Simulation summary

crystal	symmetry	case	functional	remark	result
ordered Zr0.25Ti0.75MoSi2	C2, #5	-	PBEsol	-	shortest distance from Mo to its first shell of neighbours 2.529 Å; longest distance from Mo to its first shell of neighbours 2.980 Å
WMo3N4	C2/m	-2.4% biaxial strain in the (100) plane	r2SCAN	doubtful: the cell may not be fully relaxed	shortest distance from Mo to its first shell of neighbours 2.163 Å; longest distance from Mo to its first shell of neighbours 2.170 Å
molybdic oxide-II	P21/m, #11	-	rev-vdW-DF2	-	shortest distance from Mo to its first shell of neighbours 1.684 Å; longest distance from Mo to its first shell of neighbours 1.947 Å
ZrMoN2	C2/m, #12	-	PBEsol	-	shortest distance from Mo to its first shell of neighbours 2.119 Å; longest distance from Mo to its first shell of neighbours 2.340 Å
TaW3Mo3	Cm, #8	-	PBE	-	shortest distance from Mo to its first shell of neighbours 2.720 Å; longest distance from Mo to its first shell of neighbours 3.242 Å
W2Mo2Se7Te	Pm	-	PBE+D3(BJ)	-	shortest distance from Mo to its first shell of neighbours 2.529 Å; longest distance from Mo to its first shell of neighbours 2.536 Å
Ti2Mo3Ni	Cm, #8	-	PBE	-	shortest distance from Mo to its first shell of neighbours 2.597 Å; longest distance from Mo to its first shell of neighbours 3.051 Å
ordered W0.5Mo0.5SeTe	Cm, #8	-	rev-vdW-DF2	-	shortest distance from Mo to its first shell of neighbours 2.543 Å; longest distance from Mo to its first shell of neighbours 2.729 Å
ordered W0.625Mo0.375	P2, #3	-	r2SCAN	-	shortest distance from Mo to its first shell of neighbours 2.739 Å; longest distance from Mo to its first shell of neighbours 2.745 Å
FeMoSi2	P21	-	PBEsol	-	shortest distance from Mo to its first shell of neighbours 2.436 Å; longest distance from Mo to its first shell of neighbours 2.906 Å
SnMoS4	Cm, #8	-	PBE+D3(BJ)	-	shortest distance from Mo to its first shell of neighbours 2.374 Å; longest distance from Mo to its first shell of neighbours 2.449 Å
WMo7Ir5Pt3	Pm	-	PBEsol	-	shortest distance from Mo to its first shell of neighbours 2.673 Å; longest distance from Mo to its first shell of neighbours 2.841 Å
Mo3ReS8	Pm	-	PBE+D3(BJ)	-	shortest distance from Mo to its first shell of neighbours 2.397 Å; longest distance from Mo to its first shell of neighbours 2.441 Å
MoNbTi2O8	C2/m, #12	-	PBEsol	-	shortest distance from Mo to its first shell of neighbours 1.986 Å; longest distance from Mo to its first shell of neighbours 2.029 Å
ZrMoO4	P21, #4	-	PBEsol	-	shortest distance from Mo to its first shell of neighbours 1.977 Å; longest distance from Mo to its first shell of neighbours 2.163 Å
Ti5MoN6	C2/m, #12	-	r2SCAN	-	shortest distance from Mo to its first shell of neighbours 2.128 Å; longest distance from Mo to its first shell of neighbours 2.190 Å
NbMo3S7Se	Pm, #6	-	r²SCAN+D3(BJ)	-	shortest distance from Mo to its first shell of neighbours 2.401 Å; longest distance from Mo to its first shell of neighbours 2.531 Å
HfMo2N3	C2/m, #12	-	PBEsol	-	shortest distance from Mo to its first shell of neighbours 2.155 Å; longest distance from Mo to its first shell of neighbours 2.229 Å
Mo3VS7Se	Cm	-	PBE+D3(BJ)	-	shortest distance from Mo to its first shell of neighbours 2.386 Å; longest distance from Mo to its first shell of neighbours 2.515 Å
HfW3Mo2N6	C2/m, #12	-	PBE	-	shortest distance from Mo to its first shell of neighbours 2.173 Å; longest distance from Mo to its first shell of neighbours 2.277 Å
ordered W0.5Mo0.5Te2	P21/m, #11	-	PBE+D3(BJ)	-	shortest distance from Mo to its first shell of neighbours 2.701 Å; longest distance from Mo to its first shell of neighbours 2.872 Å
ordered W0.5Mo0.5SSe	Cm, #8	-	PBE+D3(BJ)	-	shortest distance from Mo to its first shell of neighbours 2.404 Å; longest distance from Mo to its first shell of neighbours 2.529 Å
ordered MoS0.5SeTe0.5	Cm, #8	-	PBE+D3(BJ)	-	shortest distance from Mo to its first shell of neighbours 2.417 Å; longest distance from Mo to its first shell of neighbours 2.703 Å
TaMoCo3Ni3	Pm	-	PBE	-	shortest distance from Mo to its first shell of neighbours 2.523 Å; longest distance from Mo to its first shell of neighbours 2.619 Å
molybdenum sulfoselenide	C2/m, #12	-	r²SCAN+D3(BJ)	-	shortest distance from Mo to its first shell of neighbours 2.395 Å; longest distance from Mo to its first shell of neighbours 2.530 Å
Ti3MoSi4	Pm, #6	-	PBE	-	shortest distance from Mo to its first shell of neighbours 2.541 Å; longest distance from Mo to its first shell of neighbours 2.709 Å
ordered MoTe0.75S1.25	Cm, #8	-	PBE+D3(BJ)	-	shortest distance from Mo to its first shell of neighbours 2.384 Å; longest distance from Mo to its first shell of neighbours 2.726 Å
ordered W0.5Mo0.5O3	Cmcm, #63	-4.5% equibiaxial strain in (001)	PBEsol	doubtful	shortest distance from Mo to its first shell of neighbours 1.707 Å